DFT results

| Compound | Symmetry | System | Method | Remark | Formation energy [eV atom⁻¹] |
|---|---|---|---|---|---|
| Zr2PtPdGa2 | P-6m2, No. 187 | - | DFT (PBEsol) | - | -0.87 |
| TaNb3Ru2 | Amm2, No. 38 | - | optB86b-vdW | - | -0.19 |
| Ni3Fe3Cu2 | Cmmm, No. 65 | - | AM05 | doubtful: it includes the strain energy of another functional's geometry | 0.05 |
| Rb2LiTiCl6 | P-3m1 | - | SOGGA | doubtful: it includes the strain energy of another functional's geometry | -1.83 |
| CaAuBi2 | P4/nmm, No. 129 | - | DFT (PBEsol) | - | -0.50 |
| Pd6InSb | P-6m2 | - | r2SCAN meta-GGA | - | -0.44 |
| Ta4Nb2V | P2_1/m, No. 11 | - | r2SCAN meta-GGA | doubtful: it includes the strain energy of another functional's geometry | 0.04 |
| Ni3GeTe2 | P6_3/mmc, No. 194 | 2D sheet, 1-layer slab | rVV10 | - | -0.11 |